- rhombohedral SrB₂HfO₆ (space group R3̄c), at the lattice parameters of BaB₂HfO₆: r2SCAN+D3(BJ) mean clamped-ion dielectric constant 3.079, orientationally averaged refractive index in the long-wavelength limit 1.755, birefringence Δn (ne − no) -0.147
- monoclinic chromium(II) diphosphate (space group C2/m): DFT-HSE06 (remark: not the ground state) largest on-site spin moment 3.327 μ_B
- tetragonal VCu (space group P4/nmm), at 16 gigapascals: DFT-r2SCAN (remark: without LO-TO splitting) highest optical phonon frequency at Γ 301 cm⁻¹
- tetragonal Sc₄Zr (space group I4/m): SevenNet-l3i5 (machine-learned potential) polycrystalline shear modulus in the Voigt-Reuss-Hill approximation 25.61 GPa, E_VRH 67.88 GPa, second-order elastic constant C11 94.60 GPa, second-order elastic constant C12 47.44 GPa, second-order elastic constant C13 51.94 GPa, second-order elastic constant C33 89.89 GPa
- tetragonal NbZn₂Al₃ (space group P4/mmm): DFT-r2SCAN density of states N(E) averaged over approximately EF ± 0.2 eV 0.322 states/eV per atom, intraband plasma frequency ωp (isotropic average) 6.060 eV, Drude plasma frequency for light polarized in the basal plane 6.176 eV, unscreened plasma frequency along c 5.821 eV, directionally averaged resistivity–mean free path product 11.82 10⁻¹⁶ Ω m², ρλ figure of merit for basal-plane transport 11.14 10⁻¹⁶ Ω m²
- monoclinic TiTa₄Mo (space group C2/m), uniaxially strained by -0.75% along [100]: PET-OMat-S (machine-learned potential) (remark: without LO-TO splitting) highest optical phonon frequency at Γ 223 cm⁻¹
- Sn3S5Se (space group R3): r2SCANh computed min. direct gap 2.276 eV
- rhombohedral ordered InP₀.₄As₀.₄Sb₀.₂ (space group R3m): DFT-r2SCAN heat of formation -0.32 eV per atom
- rhombohedral ordered Ga₀.₅Al₀.₅As₀.₅Sb₀.₅ (space group R3m), [112̄0], [0001] shear strain component = +3%: DFT-r2SCAN lowest Γ-point phonon frequency excluding acoustic modes (imaginary reported as negative) 41.92 cm⁻¹
- orthorhombic TiMoN (space group Imma): DFT (LDA) density of states N(E) averaged over approximately EF ± 0.2 eV 0.606 states/eV per atom
- Mg2CdIr9 (space group Imm2): DFT-HSE06 volume per atom 14.5 Å^3/atom
- orthorhombic Ta₃Ir₅ (space group Amm2): DFT-HSE06 volume per atom 15.3 Å^3/atom
- tetragonal NiAg₃ (space group P4/mmm): WC heat of formation 0.14 eV per atom
- cubic Li₆PO₅I (space group F4̄3m): DSH computed VBM–CBM gap 8.61 eV
- trigonal NbPtS₂Se₂ (space group P3̄m1): optB88-vdW (remark: without LO-TO splitting) highest optical phonon frequency at Γ 349 cm⁻¹
- orthorhombic WZr₂TiN₄ (space group Pmm2): DFT-PBEsol lowest Γ-point phonon frequency excluding acoustic modes (imaginary reported as negative) 144.5 cm⁻¹, λ 0.470, electron mean free path (EMFP) at 300 K 4.448 nm
- tetragonal CaPtAu₂ (space group P4/mmm): optPBE-vdW directionally averaged resistivity–mean free path product 20.86 10⁻¹⁶ Ω m², ρλ figure of merit for basal-plane transport 18.66 10⁻¹⁶ Ω m², c-axis resistivity scaling figure of merit (ρ0λ) 27.28 10⁻¹⁶ Ω m², ν_VRH 0.360, vL (polycrystal) 3.241 km/s, polycrystalline transverse sound velocity 1.515 km/s
- PbSnSeS (space group Pmm2), +3% biaxial strain in the (100) plane: DFT (LDA) volume per atom 26.2 Å^3/atom
- orthorhombic BaYPd₂Al₄ (space group Amm2): DFT-PBEsol Debye temperature (elastic) 283.6 K
- monoclinic Ga₃TeSe₂ (space group Cm), (001) biaxial strain, ε = -0.5%: rVV10 (remark: without LO-TO splitting) highest optical phonon frequency at Γ 279 cm⁻¹
- triclinic ZrSe₂Cl₂ (space group P1̄): HISS+SOC computed VBM–CBM gap 2.46 eV
- rhombohedral RbLi₂As (space group R3m): DFT-r2SCAN average electron effective mass 0.20 m_e
- Ga2S2Se (space group Cc): HISS+SOC computed min. direct gap 3.414 eV
- orthorhombic Zr₄CN (space group Cmmm), (010) biaxial strain, ε = +1%: TPSS density of states N(E) averaged over approximately EF ± 0.2 eV 0.616 states/eV per atom, elastic strain energy 3.452 meV atom⁻¹, average in-plane stress (tensile positive) 3.447 GPa